Simulation summary

ordered Ca₀.₅Sr₀.₅ZrO₃ [P4/mmm, #123]; GGA-PBEsol; volumetric mass density 4.832 g/cm³; mean nearest-neighbour distance 2.228 Å; lattice constant a 5.823 Å; c 4.117 Å; mean distance d_avg of the 6 nearest atoms from the Zr site 2.059 Å
barium yttrium tantalate [P4/mmm, #123], +1% uniaxial strain along [110]; GGA-PBEsol (remark: doubtful); hole effective mass mh* harmonically averaged over directions 0.696 m₀
MgLaScO4 [I4mm], at 2 GPa; LAK; calculated E_gap 3.36 eV
SrSeS [Cc, #9]; GGA-PBE; mean atomic volume 27.9 A^3/atom